compound  space group  system  functional  result
ScGaN2  P-4m2  +1.5% uniaxial strain along [100]  PET-OMat-S (machine-learned potential)  ΔE vs. the undeformed cell 1.666 meV per atom; uniaxial stress (tension positive) 2.655 GPa
HgTe  F-43m  +1.6% uniaxial strain along [110], other dimensions held  DFT (PBE)  ΔE vs. the undeformed cell 1.572 meV per atom; uniaxial stress (tension positive) 0.858 GPa
ordered Ta$_{2}$Se$_{0.5}$Te$_{0.5}$  -  2D form, +0.75% in-plane uniaxial strain perpendicular to the shortest lattice vector  DFT (PBE)  ΔE vs. the undeformed cell 0.387 meV per atom; 2D uniaxial stress σ (positive in tension) 1.031 N/m
ordered W$_{0.5}$Mo$_{0.5}$O$_{3}$  P4cc, #103  (001) biaxial strain, ε = -0.5%  DFT (PBE)  ΔE vs. the undeformed cell 0.332 meV per atom; average in-plane stress (tensile positive) -0.778 GPa
2H-WSe$_{2}$  -  uniaxially strained by +1% along [11$\bar{2}$0]  GFN1-xTB (tight binding)  ΔE vs. the undeformed cell 1.022 meV per atom; uniaxial stress (tension positive) 1.709 GPa
ordered BaZr$_{0.5}$Ti$_{0.5}$O$_{3}$  Fm$\bar{3}$m, #225  (001)-plane biaxial strain: +4.5%, cell clamped out of plane  DFT (PBE)  ΔE vs. the undeformed cell 55.56 meV per atom; average in-plane stress (tensile positive) 12.83 GPa
In2AlN3  P3m1  -2% biaxial strain in the (0001) plane  PBEsol+D3  ΔE vs. the undeformed cell 9.609 meV per atom; average in-plane stress (tensile positive) -5.759 GPa
Fe$_{2}$CoPd$_{5}$  P4/mmm, #123  (100)-plane biaxial strain: +1.5%, cell clamped out of plane  PET-OMat-S (machine-learned potential)  ΔE vs. the undeformed cell 6.938 meV per atom; average in-plane stress (tensile positive) 5.006 GPa
ordered Na$_{0.5}$Li$_{0.5}$C  Imm2, #44  (010) biaxial strain, ε = +3%  PET-OMAD-S (machine-learned potential)  ΔE vs. the undeformed cell 3.850 meV per atom; average in-plane stress (tensile positive) 1.316 GPa
ordered Mg$_{0.5}$Zn$_{0.5}$SiO$_{3}$  C2/c, #15  applied [100]–[010] shear of +1.5%  DFT (PBEsol)  ΔE vs. the undeformed cell 0.474 meV per atom; τ 0.919 GPa
ordered Si$_{0.5}$Ge$_{0.25}$Sn$_{0.25}$  P$\bar{6}$m2, #187  (0001) biaxial strain, ε = +2.4%  GFN1-xTB (tight binding)  ΔE vs. the undeformed cell 10.62 meV per atom; average in-plane stress (tensile positive) 2.801 GPa
ordered AlSb$_{0.25}$P$_{0.25}$As$_{0.5}$  Pm, #6  under uniaxial strain of +1.5% in the [001] direction, other dimensions fixed  GFN1-xTB (tight binding)  ΔE vs. the undeformed cell 1.558 meV per atom; uniaxial stress (tension positive) 1.505 GPa
Ca2AsCl  P3m1  +1.5% biaxial strain in the (0001) plane  DFT (PBEsol)  ΔE vs. the undeformed cell 2.486 meV per atom; average in-plane stress (tensile positive) 0.968 GPa
hexagonal WN  P$\bar{6}$m2, #187  uniaxially strained by +1.6% along [1$\bar{1}$00]  SevenNet-0 (machine-learned potential)  ΔE vs. the undeformed cell 2.459 meV per atom; uniaxial stress (tension positive) 4.754 GPa
TaNb5As2P4  Imm2  +1% biaxial strain in the (001) plane  SevenNet-l3i5 (machine-learned potential)  ΔE vs. the undeformed cell 3.497 meV per atom; average in-plane stress (tensile positive) 3.326 GPa
RbK5Cl6  C2/m  +0.75% biaxial strain in the (100) plane  PET-MAD-S 1.6 (machine-learned potential)  ΔE vs. the undeformed cell 0.291 meV per atom; average in-plane stress (tensile positive) 0.203 GPa